First-principles data

| Crystal | System | Functional | Remark | Harmonic vibrational frequency of the O-H stretch [cm-1] | O-H bond length [angstrom] | Bader charge of H [e] |
|---|---|---|---|---|---|---|
| interstitial H in amorphous InGaZnO4 (cooling rate of 270 × 10¹² K/s) | charge +1, as a hydroxyl whose O is bonded to Zn at 2.06 Å, In at 2.11 Å, Zn at 2.26 Å, with the next O 1.86 Å from H | DFT-r2SCAN | a learned potential made the glass; this method's wavenumbers just missed their lab check | 3421 | 0.978 | 0.59 |
| H_i defect in amorphous In-Ga oxide, cation ratio In:Ga = 3:1 | charge +1, as a hydroxyl whose O is bonded to In at 2.21 Å, In at 2.22 Å, with the next O 2.04 Å from H | DFT-r2SCAN | a learned potential made the glass; this method's wavenumbers just missed their lab check | 3488 | 0.979 | 0.60 |
| hydrogen interstitial (H_i) in a-In-Ga-Zn-O with In:Ga:Zn = 1:4:1 | charge +1, as a hydroxyl whose O is bonded to Ga at 1.95 Å, In at 2.10 Å, with the next O 1.63 Å from H | DFT-r2SCAN | a learned potential made the glass; this method's wavenumbers just missed their lab check | 3253 | 0.986 | 0.62 |
| hydrogen interstitial (H_i) in a-In-Ga-Zn-O with In:Ga:Zn = 2:1:1 | charge -1, as a hydroxyl whose O is bonded to In at 2.13 Å, In at 2.27 Å, with the next O 2.43 Å from H | DFT-r2SCAN | a learned potential made the glass; this method's wavenumbers just missed their lab check | 3695 | 0.969 | 0.57 |